Computed values

We ran r²SCAN on r²SCAN+rVV10 geometries on the reaction Si-C + H2 → Si-H + H-C of one molecule with one Si-C bond in amorphous SiCN:H with a hydrogen content of 39 at.% (simulation cell Si36N22C28H54) (one bond chosen for a low TS, 1.95 Å long, coordination 2 N + 2 C at the attacked Si and 1 H + 3 Si at the leaving C, angles to the bond at that C 85°, 108°, 122°) (remark: not checked against measurements; the glass is a bond-switching model) and found that its energy of the pre-reaction complex relative to the gas-phase molecule and the bare glass is -0.05 eV. We ran PBE0-D3(BJ) on r²SCAN+rVV10 geometries on the reaction Si-O + H2S → Si-SH + H-O of one molecule with one Si-O bond in organosilicate glass (SiCOH) with CH3/Si = 2/3 (Si27C18O45H54 model) (a single typical 1.62 Å bond between the attacked Si (bound to 4 O) and the leaving O (bound to 2 Si, bond angle 139°)) (remark: not checked against measurements; the glass is a bond-switching model) and found that its energy of the pre-reaction complex relative to the gas-phase molecule and the bare glass is -0.42 eV.